## aminated m-HfO2(001) with 3.8 bridging NH2/nm² and 3.8 bridging OH/nm², reaction MoF6 → MoF5* + F*, 1.06 nm² surface unit cell
r2SCAN+rVV10 results
remark: other bonds change too; the slab has a lower form
length of the new Mo-O bond in the product: 1.74 Å
length of the new F-Hf bond in the product: 1.96 Å

## TiN(111) with θ(O) = 1 at the next N sites and θ(H) = 1/3 on top of the O, bis(acetylacetonato)dioxomolybdenum adsorbed, 1.62 nm² surface unit cell
transition-state theory on optB88-vdW//r2SCAN+rVV10 results
remark: not checked against measurements; includes a rearrangement of the surface
Arrhenius activation energy of molecular desorption (250 °C): 1.74 eV
log10 of the rate constant of molecular desorption in s⁻¹ (150 °C): -0.1
log10 of the rate constant of molecular desorption in s⁻¹ (250 °C): 3.8
log10 of the rate constant of molecular desorption in s⁻¹ (350 °C): 6.5
log10 of the rate constant of molecular desorption in s⁻¹ (450 °C): 8.4